Within r2SCAN+rVV10, the (100) surface of LaBi5O9 [Cm] (remark: perhaps lowered by a distortion) is found to have a surface formation energy of 0.4 J/m². Within r2SCAN meta-GGA, NiAs-type CuSn [P63/mmc] is found to have an intrinsic resistivity at 300 K of 6 μΩ-cm. Within r2SCAN+U, lithium nickel vanadate (LiNiVO4) [P4122, no. 91] (temperature: 300) is found to have a relative weight of four-phonon processes in the scattering of heat-conducting phonons at 300 K (r2SCAN+U Boltzmann transport) of 4.0 % and a MFP above which phonons contribute half of κ_L at 300 K from the Boltzmann transport equation with r²SCAN+U of 32.4 nm. lithium aluminum diselenide (LiAlSe2) [I-42d, no. 122] was studied in r2SCAN meta-GGA, where its bulk modulus B_0 equals 41 GPa. CaAl2O4 [P21/m] was studied in r2SCAN meta-GGA, where its lattice thermal conductivity along the a axis at 300 K from the Boltzmann transport equation with r2SCAN equals 21.60 W/m·K, its phonon thermal conductivity along b at 300 K from r²SCAN Boltzmann transport calculations equals 16.25 W/m·K, its lattice contribution to the c-axis thermal conductivity at 300 K from Boltzmann transport theory at the r2SCAN level equals 12.47 W/m·K, its phonon mean free path at 50% cumulative lattice thermal conductivity at 300 K (BTE, r2SCAN) equals 40.7 nm, its average lattice thermal conductivity κ_L at 300 K without isotope scattering (Boltzmann transport equation, r2SCAN) equals 16.81 W/m·K and its Γ_4ph/Γ_total of heat-carrying phonons at 300 K (r2SCAN, BTE) equals 3.5 %. Within ensemble Monte Carlo (on r2SCAN's valleys corrected by HSE06), ordered Mg0.5Cd0.5GeP2 [I-4, no. 82] is found to have a drop in electron drift velocity from its peak to its value at twice the peak field of 7 %, a peak electron drift velocity of 0.686 10⁷ cm/s, a field required for 90% of maximum electron velocity of 62 kV/cm, a Monte Carlo electron mobility along the field of 250 cm2/V·s, an ensemble-averaged electron energy at a field strength of 100 kV/cm of 0.095 eV and a mean electron velocity over the first 50 nm of travel (E = 100 kV/cm) of 0.69 10⁷ cm/s. BaPr3Ni2O8 (barium praseodymium nickel oxide) [Amm2, no. 38] was studied in r2SCAN+U, where its formation energy from the elements equals -2.8 eV atom⁻¹. Within r2SCAN meta-GGA, Pt3Pb2Te2 (platinum lead telluride) [Pmmn, no. 59] is found to have a formation energy from the elements of -0.3 eV atom⁻¹. Within r2SCAN meta-GGA, SrEr2O4 (strontium erbium oxide) [Pnma, no. 62] is found to have a bulk modulus B_0 of 131 GPa. Within r2SCAN+rVV10, Pb3SnTe4 (lead tin telluride) [R3m, no. 160] is found to have a bulk modulus B_0 of 39 GPa. Within r2SCAN+U, a (101) slab of lithium manganese arsenate (LiMnAsO4) [Pnma, no. 62] is found to have an ionisation energy of 5.0 eV. Within a learned potential, Reuss's bound at 300 K, on a structure that the potential relaxed and DFT didn't, ScOs3B4 (scandium osmium boride) [Cmcm, no. 63] is found to have a bulk modulus in the Reuss approximation at 300 K computed with a machine-learned force field of 290.2 GPa. Within r2SCAN+rVV10, Sc2HfSe4 (scandium hafnium selenide) [Cmmm, no. 65] is found to have a formation energy from the elements of -1.8 eV atom⁻¹. Within r2SCAN meta-GGA, intermetallic Hf3Al2 [P42/mnm, no. 136] is found to have a density of 10.00 g/cm³, an energy relative to competing phases of 37 meV/atom, an E_coh per atom of 5.63 eV atom⁻¹ and a density of states at the Fermi level of 0.92 per eV per atom. Experimentally, Hf3Al2 (P42/mnm) has a density of 9.941 g/cm³ (X-ray). Within r2SCAN meta-GGA, Gd3Y5O12 [P1] is found to have a lowest optical phonon frequency at Γ of 98 cm⁻¹. Within r2SCAN meta-GGA, YAl7N8 [Cm] is found to have a calculated E_P at the smallest direct gap of 0.11 eV. LiTaO2 (lithium tantalum oxide) [P63/mmc, no. 194] was studied in r2SCAN+D4, where its net magnetic moment μ equals 0.0 μ_B/atom. Within r2SCAN+rVV10, Ba2Ti11O24 (barium titanium oxide) [P1, no. 1] is found to have a bulk modulus B_0 of 132 GPa. intermetallic Sr2Ga3 [Cmcm, no. 63] (start: r²SCAN) was studied in G0W0@r2SCAN, where its inelastic lifetime τ of 2 eV electrons in the G0W0 approximation equals 4.0 fs, its hot-electron inelastic mean free path at 2 eV calculated with G0W0 equals 2.1 nm, its G0W0 hole lifetime at 2 eV equals 1.7 fs, its hot-hole inelastic mean free path λ_h at 2 eV from one-shot GW equals 0.8 nm and its hot-electron inelastic mean free path at 5 eV calculated with G0W0 equals 0.74 nm. K2GeF6 [P-3m1] was studied in HSE06 hybrid DFT, where its formation energy from the elements equals -2.9 eV atom⁻¹. Experimentally, it has a formation enthalpy of -2603 kJ/mol (298 K). Ac4P3S [Cmmm, no. 65] was studied in r2SCAN meta-GGA, where its net magnetic moment μ equals 0.0 μ_B/atom. Within r2SCAN meta-GGA, TiIrGe (titanium iridium germanide) [Pnma, no. 62] is found to have a r2SCAN superconducting gap anisotropy on the Fermi surface of 24 %, a r2SCAN superconducting coherence length in the clean limit of 17 nm, a λ_L (clean limit, r2SCAN) of 105 nm and a r2SCAN-calculated λ × mean-squared phonon energy of 281 meV². Within r2SCAN meta-GGA, SnNb2O6 [C2/c] is found to have a shear modulus μ of 59 GPa and a Young's modulus E of 150 GPa. corundum-type Mg4Nb2O9 was studied in DD-r2SCANH with spin-orbit coupling, where its calculated bandgap energy equals 6.5 eV.